DFT results

Within r2SCAN ΔSCF on r2SCAN+rVV10 geometries, a surface Ge atom (bonded to H and 3 Si; level with the surface's top heavy atom) of Si₀.₅Ge₀.₅(100)-2×1 with 1 ML of H (one on every dimer atom) (remark: one random arrangement of the alloy; a 3p hole stands in for the 3d one) is found to have an EB(Ge 3d5/2) (E_vac = 0, calibrated to one experimental line) of 33.86 eV, a Ge 3d5/2 binding energy shift relative to the substrate peak of 0.22 eV, an initial-state part of BE(Ge 3d5/2) − BE(substrate Ge 3d5/2) of -0.03 eV and a Ge 3d5/2 final-state shift vs. the substrate line of 0.25 eV.
An O atom (neighbours Ga at 1.82 Å (which has 4 O), Ga at 1.88 Å (4 O), In at 2.22 Å (6 O); 1.54 Å from the defect) at an O vacancy holding one H (charge +1; as H on metal; the missing O was bonded to 2 Ga and 1 Zn; nearest metals Ga at 1.8 Å, Ga at 2.0 Å, Zn at 2.7 Å, Zn at 2.9 Å and Zn at 3.2 Å) in amorphous InGaZnO4 (cooled at 3 K/ps) was studied in r²SCAN (remark: not checked against measurements; a learned potential made the glass; without the cell's charged background, about 0.2 eV higher per unit of positive charge; with the core hole its sign may differ), where its initial-state contribution to the O 1s binding energy shift from the average over O atoms in the defect-free film equals 0.51 eV and its initial-state O 1s core-level shift (CLS) from the same atom's binding energy in the pristine structure equals 1.23 eV.
the gas-phase dissociative ionization e⁻ + Zr(NMe2)2(OH)2 → Zr(NMe2)(OH)2⁺ + NMe2 + 2 e⁻ was studied in B2GP-PLYP-D3(BJ)//ωB97X-D3(BJ) (remark: not checked against measurements), where its thermochemical threshold Eth(0 K) equals 9.58 eV.
An O vacancy (charge +1; the missing O was bonded to 2 Ga; nearest metals Ga at 1.9 Å, Ga at 2.9 Å, Ga at 3.1 Å, Ga at 3.4 Å and Ga at 3.5 Å) in a-Ga₂O₃ was studied in HSE06 on r2SCAN geometries (remark: not checked against measurements; a learned potential made the glass; this form is never the stable one in HSE06), where its standard deviation of the complete electron paramagnetic resonance line shape from hyperfine coupling to indium, gallium and hydrogen nuclei equals 194.5 mT, its RMS field spread σB of the whole In, Ga and H EPR hyperfine pattern about its center of gravity (largest single-nucleus contribution excluded) equals 1.9 mT and its spin participation ratio (as a fraction of a cell of about 180 atoms) equals 0.014.